Calculated properties

Au$_{2}$Ti$_{2}$C (10$\bar{1}$1) in R$\bar{3}$m, #166, film thickness 5.2 Å by AM05 => computed E$_{gap}$ 0.00 eV
Cd$_{2}$Mg$_{2}$S$_{3}$Se (010) in Cm, #8, film thickness 6.2 Å by HSE06 => average nearest-neighbor distance 2.445 Å, slab thickness d between the centres of the outermost atoms 4.668 Å, smallest interatomic separation 2.360 Å